When the model's 8 Hf atoms bonded to six O in the monoclinic HfO2(010) in a stack of (010)-oriented monoclinic HfO$_{2}$ between two (001)-oriented TiN electrodes with O added at an areal density of 7.5 nm⁻² is calculated with PBEsol on r2SCAN geometries (remark: atoms' shifts narrowly missed their lab check; one small model of the interface; the shift's zero is unsure by a few tenths of an eV; the frozen core made Hf's shifts 21% too large in test molecules), the average hafnium 4f binding-energy shift without final-state effects, measured from the mean line position in monoclinic HfO$_{2}$(010) at a distance of 3 to 5.5 Å from the metal is -0.13 eV, the lowest Hf 4f binding-energy shift in the initial-state approximation, with respect to the average for atoms 3–5.5 Å from the metal in monoclinic HfO$_{2}$(010) is -0.17 eV and the initial-state shift of the hafnium 4f binding energy (highest value, relative to the mean in monoclinic HfO$_{2}$(010) at 3–5.5 Å from the metal) is -0.09 eV.